Simulation summary

## gas-phase dissociative ionization e⁻ + Ru(EtCp)Et(CO)2 → Ru(EtCp)(CO)2 + C2H5⁺ + 2 e⁻
ωB97M-V//ωB97X-D3(BJ) results
remark: not checked against measurements
thermochemical threshold energy at 0 K: 10.19 eV

## the gas-phase dissociative electron attachment e⁻ + AlCl(OH2) → Al(OH2)⁻ (rearranged) + Cl
CCSD(T)//ωB97X-D3(BJ) results
remark: not checked against measurements
thermochemical threshold energy at 0 K: 2.29 eV

## gas-phase EI fragmentation ZrH3Cl + e⁻ → [ZrH3]⁺ + Cl + 2e⁻
ωB97M-V//ωB97X-D3(BJ) results
remark: not checked against measurements
thermochemical threshold energy at 0 K: 12.68 eV

## ZrHF + H⁺ + 2e⁻ channel in the electron ionization of gas-phase ZrH2F
r²SCAN-D4//ωB97X-D3(BJ) results
remark: not checked against measurements
thermochemical threshold energy at 0 K: 16.65 eV